| Crystal | Space group | Theory | Mean atomic volume [Å^3/atom] |
|---|---|---|---|
| InAl3P2As2 | Cm | PET-MAD-S 1.6 (machine-learned potential) | 22.9 |
| HfZrGe2 | Pmc21 | DFT-PBEsol | 18.1 |